HSE06@PBE run on Ge2SSe in Pmc21, 2D form, 2-layer (remark: doubtful) finished: electron affinity (EA) = 3.2 eV
DFT (r2SCAN) run on Ti2GeSi3 in C2 finished: computed bandgap = 0.0 eV
hybrid DFT (HSE06) run on WMoVTaO11 in R3m finished: computed bandgap = 2.5 eV
DFT (PBE) run on Ni3GeSi2 in Pmmn finished: Debye temperature from elastic constants = 416.8 K